DFT results

WC gives Pb3Se2S (Cmcm) (remark: doubtful: it includes the strain energy of another functional's geometry) an energy relative to the composition-weighted average of PbS and PbSe in their P63/mmc forms of 4.932 meV atom⁻¹.